Calculated properties

Compound	System	Functional	Remark	Result
(Nb, Li)-codoped rock-salt MgO (1 Nb and 3 Li replacing Mg, 16 formula units)	lowest arrangement found, stress-free, space group Fmm2	r²SCAN+rVV10	not checked against measurements	Δr_max(O) from the ideal site 0.14 Å
SrZrO3 (perovskite, 8 f.u. cell, 1 Na in place of Sr, 1 F in place of O)	lowest arrangement found, stress-free, space group Pm	r²SCAN+rVV10	not checked against measurements	Δr_max(O) from the ideal site 0.56 Å; Δr_max(F) from the ideal site 0.59 Å
perovskite BaZrO3 with 1 W for Zr and 1 Ba vacancy in 8 formula units	lowest arrangement found, stress-free, space group R3m	r²SCAN+rVV10	not checked against measurements	Δr_max(O) from the ideal site 0.17 Å
BaZrO3 perovskite with 2 Ta on Zr sites and 1 barium vacancy per 8 f.u.	lowest arrangement found, stress-free, space group R-3m	r²SCAN+rVV10	not checked against measurements	Δr_max(O) from the ideal site 0.12 Å
BaTiO3–CaTiO3 perovskite superlattice with (001) orientation	1 and 1 cation planes in turn, stress-free, space group Pmm2	r²SCAN+rVV10	not checked against measurements	Δr_max(O) from the ideal site 0.12 Å